First-principles data

* Hf2V2FeRuNi2 (space group Pmm2), 2 + 2 superlattice: PET-OMat-S (machine-learned potential) ΔE_f -0.26 eV per atom
* orthorhombic NbBiO4 (space group Cmc2_1): DFT (PBEsol) ΔE_f -2.21 eV per atom
* tetragonal CuCoLaSi2 (space group P4/nmm): OFR2 (remark: doubtful: it includes the strain energy of another functional's geometry) ΔE_f -0.63 eV per atom
* orthorhombic CrVB2 (space group Amm2), 1:1 superlattice: r2SCAN meta-GGA ΔE_f -0.65 eV per atom
* Sr4NiCo3 (space group Pmm2): r2SCAN meta-GGA (remark: doubtful: it includes the strain energy of another functional's geometry) ΔE_f 0.28 eV per atom
* hexagonal MoNbN2 (space group P6_3/mmc): RPA@r2SCAN ΔE_f -0.80 eV per atom
* rhombohedral Ag2AuPt (space group R3m): r2SCAN meta-GGA ΔE_f -0.03 eV per atom
* TiVMo2Se4Te4 (space group P3m1), 1 + 1 superlattice: DFT-LDA (remark: doubtful: it includes the strain energy of another functional's geometry) ΔE_f -0.52 eV per atom